{"compound": "RbNiBr3(21-30)", "space_group": "P63/mmc", "system": "terminated by a half-occupied layer of Br, with Br (out of RbBr), Rb (out of RbBr), a half-occupied layer of Br, 2 Ni, 2 Br, RbBr, RbBr, 2 Br and 2 Ni beneath", "method": "r2SCAN+U+rVV10", "height of occupied surface states above the valence-band maximum (VBM) [eV]": 0.49, "depth of empty surface states below the conduction band minimum [eV]": 0.11, "scalar surface stress ½ Tr f (positive if tensile) [N/m]": -0.1}
{"compound": "Ruddlesden–Popper Sr2FeO3F(101)", "system": "terminated by a half-occupied layer of Fe2O2, with OF beneath", "method": "r2SCAN+U", "height of occupied surface states above the valence-band maximum (VBM) [eV]": 0.15, "depth of empty surface states below the conduction band minimum [eV]": 0.38, "scalar surface stress ½ Tr f (positive if tensile) [N/m]": 1.7}
{"compound": "Mg2SiO4", "space_group": "P-3m1", "system": "(0001) surface, ending in half a plane of Mg over O", "method": "r²SCAN", "height of occupied surface states above the valence-band maximum (VBM) [eV]": 0.55, "depth of empty surface states below the conduction band minimum [eV]": 2.40, "scalar surface stress ½ Tr f (positive if tensile) [N/m]": -3.7}
{"compound": "ordered Hg0.5Cd0.5Se(101)", "space_group": "I-42d", "system": "terminated by a half-occupied layer of Se, with Hg, Se and Cd beneath", "method": "r2SCAN+rVV10", "height of occupied surface states above the valence-band maximum (VBM) [eV]": 0.23, "scalar surface stress ½ Tr f (positive if tensile) [N/m]": 0.3}
{"compound": "AlVO4(01-1)", "space_group": "P-1", "system": "O-terminated, with 2 O beneath", "method": "r²SCAN", "height of occupied surface states above the valence-band maximum (VBM) [eV]": 0.55, "scalar surface stress ½ Tr f (positive if tensile) [N/m]": 2.3}
{"compound": "Ba5P4(100)", "space_group": "Cmce", "system": "P-terminated, with 2 Ba beneath", "method": "r2SCAN+rVV10", "height of occupied surface states above the valence-band maximum (VBM) [eV]": 0.16, "scalar surface stress ½ Tr f (positive if tensile) [N/m]": 0.1}
{"compound": "La3AsO3(100)", "space_group": "C2/m", "system": "O-terminated, with La beneath", "method": "r²SCAN", "height of occupied surface states above the valence-band maximum (VBM) [eV]": 0.14, "scalar surface stress ½ Tr f (positive if tensile) [N/m]": 1.0}
{"compound": "Ni(N2H5)2(SO4)2(100)", "space_group": "P-1", "system": "terminated by O (out of SO2), with H, SO (out of SO2) and O beneath", "method": "r2SCAN+U+rVV10", "height of occupied surface states above the valence-band maximum (VBM) [eV]": 0.47, "depth of empty surface states below the conduction band minimum [eV]": 0.86, "scalar surface stress ½ Tr f (positive if tensile) [N/m]": 0.6}
{"compound": "Ba2CaO2F2", "space_group": "I4/mmm", "system": "(101) surface, ending in half a plane of CaO over F", "method": "r²SCAN", "height of occupied surface states above the valence-band maximum (VBM) [eV]": 0.14, "depth of empty surface states below the conduction band minimum [eV]": 0.40, "scalar surface stress ½ Tr f (positive if tensile) [N/m]": 0.3}
{"compound": "Tl2PtCl6(110)", "space_group": "Fm-3m", "system": "terminated by 2 Cl, with Tl2PtCl2 beneath", "method": "r2SCAN+rVV10", "height of occupied surface states above the valence-band maximum (VBM) [eV]": 0.14, "scalar surface stress ½ Tr f (positive if tensile) [N/m]": 0.0}
{"compound": "CaTa2O6(010)", "space_group": "C2/m", "system": "CaTa2O6-terminated, with CaTa2O6 beneath", "method": "r²SCAN", "height of occupied surface states above the valence-band maximum (VBM) [eV]": 0.46, "depth of empty surface states below the conduction band minimum [eV]": 0.12, "scalar surface stress ½ Tr f (positive if tensile) [N/m]": 1.2}
{"compound": "BaPd2S4(201)", "space_group": "P21/m", "system": "terminated by S (out of 3 S), with S, 2 S (out of 3 S) and BaPd beneath", "method": "r²SCAN", "height of occupied surface states above the valence-band maximum (VBM) [eV]": 0.50, "scalar surface stress ½ Tr f (positive if tensile) [N/m]": 0.2}